crystal, space group, theory, remark, result
trigonal TiMnTe4, P-3m1, r²SCAN+rVV10, -, Mn spin moment magnitude (with SOC) 3.54 Bohr magnetons; spin contribution to the total magnetic moment with SOC 3.18 μB per formula unit
orthorhombic Zn5Rh6Sb, Immm, r2SCAN, "metallic, and in good metals electrons carry most of the heat", Pugh's ratio B/G 2.28; longitudinal acoustic velocity 5.37 km s⁻¹; transverse elastic wave velocity vt 2.83 km s⁻¹; average acoustic velocity 3.16 km s⁻¹; Debye characteristic temperature 392 K; theoretical minimum κL 1.1 W/m·K
orthorhombic Hf3C2, Fddd, r2SCAN, -, intraband plasma frequency 2.77 eV; r.m.s. Fermi speed 4.03 ×10⁵ m/s; ρ0λ product 27.1 ×10⁻¹⁶ Ω m²; minimum plasma frequency 2.40 eV; largest intraband plasma frequency 3.39 eV; ρ × λ (best axis) 19.2 ×10⁻¹⁶ Ω m²
monoclinic KAgN2O6, P2_1/c, r2SCAN, -, elastic stiffness C46 0.1 GPa